Simulation summary

compound & space group & system & functional & net spin moment of the cell [μB] & largest spin moment on one atom [μB] \\
\hline
K$_{2}$NaFeO$_{3}$ & Cmme & $\mathrm{S_{O}}$ defect (next to 1 Fe), 1 in 12 & optB88-vdW & 0.000 & 3.668 \\